Simulation summary

With PBE, we obtain for ScAlN$_{2}$ [C2/m] (remark: doubtful: it includes the strain energy of another functional's geometry) a formation energy of -1.5 eV per atom.

With PBEsol, we obtain for Ta2WMoP4 [P3m1] a formation energy of -0.8 eV per atom.

Calculations on EuZnS$_{2}$ [R$\bar{3}$m] with PBE yield a formation energy of -1.2 eV per atom.

Calculations on ZrHfO4 [P-4m2] with PBEsol yield a formation energy of -3.6 eV per atom.

Calculations on AuAlAsCl [R3m] with PBEsol+D3(BJ) yield a formation energy of -0.3 eV per atom.

With PBEsol, we obtain for W4BO [I-4m2] (remark: doubtful: it includes the strain energy of another functional's geometry) a formation energy of -0.1 eV per atom.

With PBE, we obtain for NiCuAl$_{3}$ [P3m1] a formation energy of -0.4 eV per atom.

Calculations on Pb$_{2}$SSe [Pmm2] with PBE yield a formation energy of -0.5 eV per atom.